Calculated properties

According to r²SCAN+SOC, In1 Pt2 Sc3 in P4/mmm, No. 123 has a density of states within about 0.2 eV of the Fermi level of 0.579 states/eV per atom.